First-principles data

Q: What does transition-state theory on rev-vdW-DF2//r2SCAN+rVV10 (no better than guessing on published processes) give for the initial uptake of tetraisopropoxohafnium after the inhibitor butanethiol (100 Pa; a full layer wherever it stays) on bare Cu(111) versus amorphous SiO2 with 4.1 OH per nm² (precursor at 10 Pa) (remark: this method missed its lab check on sticking probabilities; first steps on ideal surfaces, not a film's selectivity; one patch of a glass that a learned potential made; the limits are for a further step that takes 1 s or no time; the slab has a lower form; this approach missed its lab check on selectivity; uptake on Cu(111) is rough)?
A: The lower bound on the base-10 logarithm of the uptake rate on Cu(111) relative to SiO2 at 150 °C is -43.8, the lower bound on the base-10 logarithm of the uptake rate on Cu(111) relative to SiO2 at 250 °C is -37.0, the upper bound on log10 of the uptake-rate ratio, Cu(111) to SiO2, at 150 °C is -33.2 and the upper bound on log10 of the uptake-rate ratio, Cu(111) to SiO2, at 250 °C is -28.4.